| Formula | Symmetry | System | Theory | Remark | Result |
|---|---|---|---|---|---|
| amorphous oxide of In and Zn in the atomic ratio 1:3 | - | Zn atom (bonded to 4 O; 3.69 Å from the defect) at an O vacancy (charge +2; the missing O was bonded to 1 In and 3 Zn; nearest metals In at 2.1 Å, Zn at 2.3 Å, Zn at 2.7 Å, Zn at 3.1 Å and Zn at 3.2 Å) | LAK on r²SCAN geometries | such values missed their lab check; a learned potential made the glass | zinc-67 quadrupolar coupling C_Q 24.8 MHz |
| wurtzite ZnO doped with 33.3% Mg on the cation sites | - | (0001)-oriented film at -1% biaxial strain, single Zn$_{32}$Mg$_{16}$O$_{48}$ special quasirandom structure | DFT-r2SCAN | not checked against measurements | thickness coupling coefficient kt² 8.9 % |
| HfZrO4 | Pc | Al on Hf's site next to a vacancy of O, polar orthorhombic phase, Hf and Zr in alternate (001) planes, charge +2, spin 1/2, on the O site with 2 Hf and 2 Zr at a mean 2.19 Å, about C1 symmetry, nucleus: O with 1 Al at 1.94 Å, 1 Zr at 2.36 Å and 1 Hf at 2.50 Å, with the most spin | DFT-HSE06 | - | p contribution to the site's PAW-sphere spin magnetisation 0.627 electrons |
| aqueous-phase [Ga(C$_6$H$_4$O$_2$)$_2$(H$_2$O)]− | - | trigonal bipyramidal, singlet, ligand bound by 4 phenolic O; ligand, in any protonation state: catecholate | ωB97M-V/SMD//B3LYP-D4 with no outer waters | - | lowest Wiberg bond order from Ga to the ligand's phenolic O 0.51; highest Wiberg bond order from Ga to the ligand's phenolic O 0.55; Wiberg bond order between Ga and coordinated water 0.34 |